Crystal, Case, Functional, Remark, Result
low-density a-InGaZnO4 (ρ = 5.24 g/cm³), "Zn atom (bonded to 4 O; 2.44 Å from the defect) at an O vacancy (charge +2; the missing O was bonded to 1 In, 1 Ga and 1 Zn; nearest metals Ga at 2.1 Å, In at 2.4 Å, Zn at 2.4 Å, Zn at 2.8 Å and In at 3.2 Å)", DFT (r2SCAN), "not checked against measurements; a learned potential made the glass; without the cell's charged background, about 0.2 eV higher per unit of positive charge; with the core hole its sign may differ", "initial-state ΔBE(Zn 1s) vs. the Zn mean in the defect-free film 0.31 eV; ΔEB(Zn 1s, initial state) with respect to the same site in the defect-free cell 0.52 eV"
uncovered (0001) face of ruthenium, "Cl atom (in Cl4Mo; bonded to Mo, and to 2 Ru of the surface; one of 2 alike) of the adsorbed product of the step MoCl5 → MoCl4* + Cl*, coverage 0.99 per nm²", RPBE ΔSCF on r²SCAN+rVV10 geometries, "its lab check passed, but had no case like this; the product may have lower forms", Cl 2p3/2 core-electron binding energy (CEBE) from EF on a scale anchored to one measured line 199.05 eV
one Mn atom on free-standing graphene with a six-atom hole (one ring) whose 6 rim atoms are replaced by O, "where it lands, in a periodic sheet of 66 atoms", r²SCAN+rVV10, -, work function of the face carrying the atom 4.02 eV
second transition state in the aqueous cleavage of the Si-O bond of Si(OSiH3)2F-OSiH3 (a cluster model of SiO2) by two HF, "3 further explicit waters, etchant at 1 mol/L, its parts already together, associative path; at this point: 2 H transfers", ωB97M-V/SMD//B3LYP-D4, -, Si-O Wiberg bond order (bond to the leaving group) 0.46; IAO charge on the central Si atom 1.95 e; IAO charge on the leaving O -0.92 e
"Mo(110), with half a layer of O in threefold hollows (2×1)", "Cl atom (bonded to 3 Mo of the surface) of reacted TaCl5 (split into Cl4Ta (on Mo and O) and Cl (on Mo)), coverage 0.89 per nm²", PBEsol ΔSCF on r²SCAN+rVV10 geometries, "its lab check passed, but had no case like this; other products may be lower", Cl 2p3/2 core-electron binding energy (CEBE) from EF on a scale anchored to one measured line 199.01 eV
gaseous MoBr(CO)⁺, "quintet, cation of: bromo(carbonyl)molybdenum", ωB97X-D3(BJ), -, harmonic wave number ν̃ of vibration 1 of 6 in order of increasing energy 56 cm^-1; harmonic wave number ν̃ of vibration 2 of 6 in order of increasing energy 300 cm^-1; harmonic wave number ν̃ of vibration 3 of 6 in order of increasing energy 319 cm^-1; harmonic wave number ν̃ of vibration 4 of 6 in order of increasing energy 334 cm^-1; harmonic wave number ν̃ of vibration 5 of 6 in order of increasing energy 342 cm^-1; harmonic wave number ν̃ of vibration 6 of 6 in order of increasing energy 2301 cm^-1
amorphous phase of In-Ga-Zn-O with 2:1:2 cation stoichiometry, "O atom (bonded to 1 In, 1 Ga and 2 Zn at 1.85 to 2.19 Å), defect-free, quenched sample 4", r²SCAN with semicore states, such values missed their lab check; a learned potential made the glass, oxygen-17 quadrupolar coupling C_Q 2.71 MHz
a 5-atom Mo cluster on Pt(111), -, r²SCAN+rVV10, "this method missed its lab check; reactions weren't searched for, so a lower one may exist", energy of the configuration with broken surface bonds relative to the lowest-energy intact one -1.00 eV